PBEsol gives SrBrCl (P4/mmm, No. 123) (2/2 superlattice) a cell volume per atom of 30.0 A^3/atom.
optB88-vdW gives InZnCoZr (F-43m, No. 216) a near-Fermi-level density of states (DOS, window half-width ≈ 0.4 eV) of 0.567 states/eV per atom.
r2SCAN+D3(BJ) predicts that LiC2HO2 (P-1, No. 2) (uniaxial [100] strain of +3%, laterally clamped) has a mean high-frequency relative permittivity of 2.607 and a directionally averaged long-wavelength refractive index of 1.615.
r2SCAN gives RhYLiAs (F-43m, No. 216) a direction-averaged hole mass mh (harmonic mean) of 0.218 mₑ.
r2SCAN predicts that NaAuF4 (sodium tetrafluoroaurate) (I4/mcm, No. 140) has a heat of formation of -1.91 eV per atom.
r2SCAN gives ordered SrAl3.5Ga0.5S7 (P1, No. 1) a highest phonon frequency at q = 0 for the cell used in the calculation of 523.8 1/cm and a mixing enthalpy with respect to C2/c SrGa4S7 and C2/c SrAl4S7 of -0.101 meV/atom.
HSE06 predicts that Mg4SrS5 (C2/m, No. 12) has a calculated band gap of 4.12 eV.
LDA predicts that ScZn2 (Fd-3m) (remark: doubtful: it includes the strain energy of another functional's geometry) has a structural energy difference relative to the P6/mmm form of 18.49 meV/atom.
r2SCAN predicts that Al9LaSr2 (R-3m, No. 166) has a heat of formation of -0.31 eV per atom.
WC gives SrPb2S3 (P-3m1, No. 164) a lowest optical-branch frequency at the BZ center (negative for an imaginary mode) of 50.69 1/cm.
r2SCAN gives NaK2H2F (Cm, No. 8) (-1.2% (001) biaxial strain) a low-frequency dielectric constant of 13.7.
PET-OMat-S (machine-learned potential) predicts that HfZn2Si (P4/mmm) has a shear modulus (VRH average) of 52.05 GPa, a Hill Young's modulus EH of 133.1 GPa, a second-order elastic constant C11 of 181.8 GPa, a second-order elastic constant C12 of 88.70 GPa, a second-order elastic constant C13 of 66.50 GPa and a second-order elastic constant C33 of 120.9 GPa.
HSE06+D3 predicts that N (nitrogen) (P-1, No. 2) has a lowest optical-branch frequency at the BZ center (negative for an imaginary mode) of 57.93 1/cm.
PET-MAD-S 1.6 (machine-learned potential) predicts that VTi3Zr2O2 (Imm2, No. 44) (ε_[010] = -1.2%, uniaxial) has a lowest optical-branch frequency at the BZ center (negative for an imaginary mode) of 113.9 1/cm.
MS-B86bl predicts that ZrCuGeSi (P4/nmm) has a heat of formation of -0.54 eV per atom.
PBEsol predicts that ordered K0.2Na0.8Br (R-3m, No. 166) has a lowest optical-branch frequency at the BZ center (negative for an imaginary mode) of 38.16 1/cm, a mean high-frequency relative permittivity of 2.878, a directionally averaged long-wavelength refractive index of 1.696 and a birefringence (ne − no) of 0.004.
r2SCAN+rVV10 gives SnTi4CdC2 (P-6m2, No. 187) a near-Fermi-level density of states (DOS, window half-width ≈ 0.2 eV) of 0.348 states/eV per atom.
rMS-RPBEl predicts that Ni2AuTa (I4/mmm, No. 139) (same cell size and shape as TaRhNi2) has a near-Fermi-level density of states (DOS, window half-width ≈ 0.2 eV) of 0.732 states/eV per atom, an avg. Fermi velocity vF of 2.667 10⁵ m/s and a largest single-site spin moment (m_max) of 0.000 Bohr magnetons.
LDA gives Al2NiPtTi2 (P-6m2, No. 187) a heat of formation of -0.72 eV per atom.
HSE06 gives WLuO4 (P2/c, No. 13) (under 15 GPa pressure) (remark: doubtful: the run may have ended in a false, metastable or unconverged electronic or spin state) a calculated band gap of 0.00 eV.
HSE06 gives CuLa2LiO2Te2 (P-4m2, No. 115) a calculated direct band gap of 2.746 eV and a direction-averaged hole mass mh (harmonic mean) of 0.464 mₑ.
PBEsol gives Nb4Ti2N3 (Cm, No. 8) a bulk elastic modulus of 257 GPa.
GAM gives NiSi2 (nickel disilicide) (Fm-3m, No. 225) (+3.6% (111) biaxial strain) a calculated band gap of 0.00 eV.
HISS+SOC gives Hf2BiNaO6 (Imm2, No. 44) a polycrystalline transverse sound velocity of 3.169 km/s and a Debye temperature derived from elastic moduli of 443.1 K.